Crystal	Space group	Case	Theory	High-frequency dielectric constant used as input to AMSET
AgGaTeS	Pna21	temperature: 900, bands: hse06, carriers: electrons, doping: 19	perturbation theory (r2SCAN)	7.6
BeGeAs2	I-42d	-	perturbation theory (r2SCAN)	11.2